Calculated properties

Crystal; Space group; System; Method; Remark; Surface energy [J/m2]
cadmium(II) selenide (CdSe); No. 136; (001) surface plane, t_film = 8.6 Å; Stillinger-Weber (force field); -; 0.7
(101̄0) MgIr₂Sn₂ surface; No. 164; t_film = 11.6 Å; r2SCAN; -; 1.5
Nb5Se4; I4/m; (110) surface, 7.0 Å film; BLYP; doubtful: it includes the strain energy of another functional's geometry; 0.4
(010) CsSnFBr₂ surface; No. 11; t_film = 13.1 Å; r2SCAN; -; 0.2